Tl2SmTbS4 (space group P2/m) / r2SCAN+rVV10 shifted to the HSE06 gap / b-axis refractive index at 589 nm: 2.74 / RI at 589 nm (along a): 2.74 / refractive index along c* at a wavelength of 589 nm: 2.82
LiAc3B2O8 (space group P-3m1) / r2SCAN shifted to the HSE06 gap / ordinary index no at 589 nm (E ⊥ c): 1.96 / c-axis refractive index at 589 nm: 2.00